MgSnS2 (Pmmm), neutral S interstitial, 24-atom cell, from the pure elements
functional: MACE-MPA-0 (machine-learned potential)
ΔEf: 1.45 eV

(101) V₅Mo₄Rh surface (P4/mmm, tetragonal), 11.9 Å film
functional: r²SCAN+SOC
electron work function: 3.64 eV

KCu3Se2 (C2/m)
functional: r2SCAN
cell length a: 15.17 Å
cell length b: 3.994 Å
lattice parameter c: 8.403 Å

(110) Fe₅Co₃PtNi surface (P4mm, tetragonal), 5.8 Å film
functional: HSEsol
calculated bandgap energy: 0.00 eV

(101) Y₅Ru₄Ni surface (P4/mmm, tetragonal), 6.6 Å film
functional: r2SCAN
electron work function: 3.41 eV

Be6Hg2MgZn3Te12 (Cm)
functional: HSE06
E_form: -0.46 eV per atom

CaY₂Zn₂ (P4/mbm, tetragonal)
functional: r2SCAN
E_form: -0.24 eV per atom

La₂BiS (R-3m, rhombohedral), Sr substitutional on La, 1 in 14
functional: BLYP
remark: doubtful: it includes the strain energy of another functional's geometry
substitution energy E_sub: -0.11 eV

(110) AuCu₄ surface (I4/m, tetragonal), 4.1 Å film
functional: HSE06
electron work function: 4.14 eV

Ba₂LaTaO₆ (C2/m, monoclinic)
functional: HSE06
calculated largest gap near EF: 5.145 eV
calculated energy gap between occupied and unoccupied states: 5.145 eV

rhombohedral perovskite potassium niobate
functional: r2SCAN
compression modulus: 125 GPa
lab value: KNbO3 (perovskite, Amm2): bulk modulus = 138 GPa

La₂Cu₂O₅ (C2/m, monoclinic)
functional: N12
mean density of states in a window of roughly ±0.4 eV centred on EF: 0.237 states/eV per atom